formula	space group	case	functional	remark	result
Ru2CaB2	No. 139	-	r²SCAN	-	formation energy -0.42 eV per atom
Pr2Rh5B4	Fmmm	(010) surface	PET-MAD	-	MLIP molecular adsorption energy of N2 (MLIP-relaxed structures) -1.53 eV
ScB4	P4/mbm	(211) surface	LDA	-	γ_surf 2.17 J m-2
SnGe2Si	No. 122	-	r²SCAN	-	calculated minimum vertical gap between the valence and conduction bands 0.78 eV
AgBi5S8	F-43m	-	the study of doping limits (r2SCAN+rVV10, against HSE06's band edges)	-	depth of the n-type pinning level below the bottom of the conduction band 1.19 eV
scheelite zirconium germanate	-	-	r²SCAN	-	formation energy -2.80 eV per atom
SnPb11Cs12Br24Cl12	No. 12	-	HSEsol	-	volume per atom 36.1 Å3/atom
Rb3LiNb4(PO4)8	P1	-	HSE06	-	volume per atom 16.5 Å3/atom
Ga12MgY4	No. 229	-	r2SCAN+rVV10, Reuss's bound at 300 K	-	r2SCAN-calculated K_Reuss at 300 K 72.7 GPa
InTi2N MAX phase	-	-	PBEsol	-	magnetic moment per atom 0.00 μB/atom
(010) AlZnON surface	No. 26	-	band alignment in G0W0 (on r2SCAN's bands)	about 0.5 eV less on a face of like energy	E_vac − E_VBM at the G0W0 level 7.52 eV; electron affinity χ at the G_0W_0 level 3.41 eV
(100) PtFe4 surface	No. 87	-	r²SCAN	on (100), next to Fe and Pt	r2SCAN final-state (FS) energy of N2 split into neighbouring adsorbates -0.34 eV
V7PtCa12O32	No. 1	-	r²SCAN	-	formation energy -2.91 eV per atom
1T-vanadium disulfide	-	-	r2SCAN+rVV10	-	energy per unit area required to peel a layer from the bulk 23.7 meV Å⁻²
Mg4Se3S	R3m	-	HSE06	-	formation energy -1.44 eV per atom
LaPd2Ga	Pna21	neutral Ga vacancy, Ga-rich	r²SCAN	-	defect formation energy 2.11 eV
(11-20) Al7GaLa8O24 surface	No. 148	against: InP	HSE06, as a correction to r2SCAN	about 1.0 eV less on a face of like energy	ionization potential from the HSE06 hybrid functional 7.49 eV; EA (HSE06) 1.92 eV
SnHf36Si17C18	No. 187	-	PBEsol	-	magnetic moment per atom 0.00 μB/atom
Ru15InB24	P3m1	compare: mixture	PBEsol against the same mixture relaxed again	-	formation energy with respect to competing phases (PBEsol) 107 meV atom⁻¹
Pt2La3Ca	No. 26	-	r²SCAN	-	compression modulus 51 GPa
InSbS3	Pnma	scheme: MBD-FI, parts: chains	HSE06+TS (on r2SCAN+rVV10's structures)	-	HSE06+TS chain binding energy 496 meV/Å
Bi3Rh2Ca3	No. 63	-	r2SCAN+rVV10	-	mass density 7.87 g/cm³; energy relative to the most stable decomposition products 40 meV atom⁻¹; cohesive energy (E_coh) 3.96 eV per atom; DOS at the Fermi level 0.46 per eV per atom
AsTe	No. 225	-	r²SCAN	-	compression modulus 68 GPa
(001) Au3RhZr2 surface	No. 123	-	r²SCAN	-	γ_surf 1.06 J m-2